Within DFT (r2SCAN), NiCu6Zn12 in R-3 is found to have a hyperbolic bandwidth of 0.00 eV and an average interband ε₂ between 800 and 2500 nm of 42.
Within DFT (r2SCAN), tetragonal Ca$_{2}$Ir$_{3}$AgGe$_{4}$ in P$\bar{4}$m2 is found to have a hyperbolic bandwidth of 0.00 eV and an average interband ε₂ between 800 and 2500 nm of 45.
Within DFT (r2SCAN), orthorhombic YAu$_{4}$Ge$_{2}$ in Cmmm is found to have a hyperbolic bandwidth of 0.00 eV and an average interband ε₂ between 800 and 2500 nm of 31.
Within DFT (r2SCAN), orthorhombic La$_{3}$Pd$_{4}$Ge$_{2}$Si$_{2}$ in Immm is found to have a hyperbolic bandwidth of 0.00 eV and an average interband ε₂ between 800 and 2500 nm of 33.
Zr2Co in C2/m was studied in DFT (r2SCAN), where its hyperbolic bandwidth equals 0.00 eV and its average interband ε₂ between 800 and 2500 nm equals 46.
orthorhombic YNi$_{5}$Sn$_{2}$ in Immm was studied in DFT (r2SCAN), where its hyperbolic bandwidth equals 0.00 eV and its average interband ε₂ between 800 and 2500 nm equals 46.
hexagonal BaGa$_{3}$ in P6$_{3}$/mmc was studied in DFT (r2SCAN), where its hyperbolic bandwidth equals 0.00 eV and its average interband ε₂ between 800 and 2500 nm equals 32.
Within DFT (r2SCAN), hexagonal AgZn$_{3}$Al$_{3}$ in P6$_{3}$/m is found to have a hyperbolic bandwidth of 0.00 eV and an average interband ε₂ between 800 and 2500 nm of 96.
Within DFT (r2SCAN), orthorhombic La$_{3}$Ni$_{3}$Si$_{7}$ in Amm2 is found to have a hyperbolic bandwidth of 0.00 eV and an average interband ε₂ between 800 and 2500 nm of 38.
Within DFT (r2SCAN), Ca3Au4Sn in R-3m is found to have a hyperbolic bandwidth of 0.00 eV and an average interband ε₂ between 800 and 2500 nm of 41.
Within DFT (r2SCAN), La4CuAl in P21/m is found to have a hyperbolic bandwidth of 0.00 eV and an average interband ε₂ between 800 and 2500 nm of 50.
rhombohedral Sr$_{3}$Au$_{2}$In$_{7}$ in R$\bar{3}$m was studied in DFT (r2SCAN), where its hyperbolic bandwidth equals 0.00 eV and its average interband ε₂ between 800 and 2500 nm equals 44.